Computed values

The reaction Me* + H* → CH4 (ligand's removal by adsorbed hydrogen; following CH4 → Me* + H*) on Ta(110) surface, no adsorbates or surface termination groups (in-plane supercell area 1.23 nm²) was studied in RPBE//r2SCAN+rVV10 (remark: not checked against measurements), where its reaction energy (to the separated products) equals 0.73 eV, its reaction energy (to the adsorbed products, before desorption) equals 0.81 eV and its desorption energy of the gaseous product equals -0.08 eV.
A Ga atom (bonded to 4 O; 3.35 Å from the defect) at interstitial H (charge +1; as a hydroxyl; nearest metals Ga at 2.3 Å, Zn at 2.4 Å, Zn at 2.4 Å, Ga at 2.7 Å and Zn at 2.7 Å) in a-InGaZnO (In:Ga:Zn = 1:3:2) was studied in r²SCAN (remark: such values missed their lab check; a learned potential made the glass), where its quadrupole coupling C_Q of ⁷¹Ga equals 13.6 MHz and its field-gradient asymmetry η equals 0.54.
A neutral Te atom on Si's site in hydrogen-passivated silicon (001) 2×1 surface at +1.5% strain parallel to the surface (in-plane supercell area 2.44 nm²) was studied in r2SCAN+rVV10, where its mean length of the Te atom's bonds to the host (in the ninth atomic layer) equals 2.69 Å and its mean length of the Te atom's bonds to the host (in the top atomic layer, without that site's H) equals 2.64 Å.
The point defect Hg_{Si} in 4H-SiC in P63mc (polytype: 4H, charge: 0, electron spin: 1, site: hexagonal Si, symmetry: ~Cs) was studied in HSE06, where its net spin on all the C atoms equals 1.69 electrons, its net spin on all the Hg atoms equals 0.21 electrons and its net spin on all the Si atoms equals 0.10 electrons.
Within ωB97M-V/SMD//B3LYP-D4, the Ti–O cleavage reaction Ti(OSiH3)2(OH)–OSiH3 + H2O2 in water (titanium silicate cluster model, O–O bond unbroken) (3 extra explicit H2O, [etchant] = 1 M, incoming ligand coordinates to the metal first) (remark: this method missed its lab check; the change with temperature is unreliable; the metal has fewer neighbors than in many solids, so may react far more easily than its film; the metal may hold too few waters; ωB97M-V's barriers on metals are below measured ones; forms with a further bridge, which can be much lower, were left out) is found to have a Gibbs energy barrier at 80 °C (largest rise from the reactants or any minimum reached first) of 58.5 kJ/mol and a log10 of the Eyring rate per bond in s⁻¹ (80 °C, 1 mol/L of etchant) of 4.2.
Within HSE06 on r2SCAN geometries, an O atom (bonded to 2 In and 2 Zn; to 1 In and 2 Zn without the defect; 2.96 Å from the defect) at an O vacancy holding one H (charge -1; as H on metal; the missing O was bonded to 1 In and 3 Zn; nearest metals In at 1.6 Å, Zn at 2.0 Å, Zn at 2.0 Å, Zn at 2.2 Å and Zn at 3.1 Å) in a-InGaZnO (In:Ga:Zn = 2:1:3) (remark: such values missed their lab check; a learned potential made the glass; it may ionize in a larger cell; metals trap two of the electrons, and in HSE06 such forms are almost never as stable as charge +1) is found to have a quadrupole coupling C_Q of ¹⁷O of 4.68 MHz.
Within r2SCAN on r2SCAN+rVV10 geometries, a substrate-free ZrO2 film with a thickness of 6 cation layers, cut parallel to the (001) plane of the polar Pca21 crystal (polar along c, 1×2 in-plane supercell, 2 ion pairs adsorbed (OH⁻ on the positive side, H⁺ on the negative side), 2 substitutional lutetium on zirconium sites and 1 oxygen vacancy per 53 Å² supercell, dopants in the cation plane nearest the negative polar surface) (remark: not checked against measurements) is found to have a solution energy (taking up bixbyite Lu2O3 and giving off monoclinic ZrO2) of -0.162 eV per Lu.
a Cl monomer on Ag(100) was studied in r2SCAN+rVV10 (remark: not checked against measurements), where its adsorption energy from the free atom (negative if bound) equals -3.465 eV.
Hf(NH)Br4(a) → HfBr4(a) + NH(a), HfN(100), Hf/N termination was studied in r2SCAN+rVV10//rev-vdW-DF2 (remark: the same calculation in rev-vdW-DF2 missed its lab check; the saddle has no imaginary mode on a rigid slab; the barrier may be too low, as DFT didn't follow the whole path), where its activation barrier from the adsorbed reactant equals 2.10 eV.
Mn on Sn's site in rutile SnO2 in P42/mnm (neutral, 3 unpaired electrons, 1e20 defects/cm³) was studied in r2SCAN + T-matrix and Boltzmann transport (remark: this method missed its lab check; leaves out scattering by the defect's spin or reorientation), where its mean phonon-defect scattering rate (1.5 THz) equals 0.37 ns⁻¹, its mean phonon-defect scattering rate (2 THz) equals 1.3 ns⁻¹, its mean phonon-defect scattering rate (3 THz) equals 12 ns⁻¹, its mean phonon-defect scattering rate (4 THz) equals 36 ns⁻¹, its mean phonon-defect scattering rate (6 THz) equals 63 ns⁻¹ and its mean phonon-defect scattering rate (8 THz) equals 78 ns⁻¹.
The V_{In}-Sn_{Ga} complex in ZnGaInO4 in P2/m (cation-ordered structure, In site coordinated by 6 O, average distance 2.19 Å, total magnetic moment 2 μB for q = 0 and 1 μB for q = -1) was studied in HSE06 (remark: one charge is never the lowest (negative U); the same atoms are lower as another defect; the carrier changes its orbital on the way; such barriers missed their lab check, and real ones can be far lower), where its Marcus capture barrier (electron capture at charge 0) equals 0.19 eV and its Marcus capture barrier (hole capture at charge -1) equals 0.00 eV.
Within r²SCAN, α-Ga2O3 (R-3c) with a 6.25% Ge fraction on the Ga sublattice (2.6×10²¹ cm⁻³) (regularly spaced neutral dopants, constrained to the pristine r2SCAN cell) (remark: not checked against measurements) is found to have a mean linear lattice strain if the cell were freed of 0.427 %, a lattice strain along c if the cell were freed of 0.378 %, a lattice strain perpendicular to c if the cell were freed of 0.452 %, a linear lattice strain per dopant density of 1.65 Å³ and a computed change in the band gap from the dopants' lattice strain alone of -0.145 eV.
gaseous MgPhCl (name: chloro(phenyl)magnesium) was studied in ωB97M-V//ωB97X-D3(BJ), where its C 2p share of the orbital emptied by vertical ionization equals 99 % and its root-mean-square radius of the orbital emptied by vertical ionization equals 1.8 Å.
Within r2SCAN+rVV10, the etch step (*O)3Si(OH) + HF(g) + NH3(g) → (*O)3SiF + H2O(g) + NH3(g) (HF replacing OH, with NH3 as the proton's relay) on amorphous SiO2 with 2.1 OSiMe3 and 2.1 OH per nm² (at the Si that starts bonded to O at 1.60, O at 1.61, O at 1.62 and O at 1.65 Å, whose 1.62 Å bond breaks, 1.45 nm² cell) (remark: a proton is already shared or passed in the adsorbed state; one patch of a glass that a learned potential made; one site of one small amorphous model) is found to have a zero-point correction to the activation barrier (from the adsorbed state) of 0.03 eV and a zero-point correction to the co-adsorption energy of both molecules before reaction of 0.20 eV.
a single Pt adatom on bare TiC(100) was studied in r2SCAN+rVV10, where its distance to the nearest C atom (at its lowest site) equals 1.91 Å, its height above the clean surface's outermost atom (at its lowest site) equals 1.82 Å, its Bader charge (at its lowest site) equals -0.42 e and its magnitude of its Hirshfeld spin moment (at its lowest site) equals 0.00 μB.
Sc on Zn's site in MgZn7Se8 in F-43m (an ordered alloy, on the 4b site with 4 Se neighbours at a mean 2.47 Å) was studied in r²SCAN, where its distance from the Sc atom to its nearest neighbour, Se (charge 0) equals 2.65 Å and its displacement of the Sc atom from the lattice site (charge 0) equals 0.01 Å.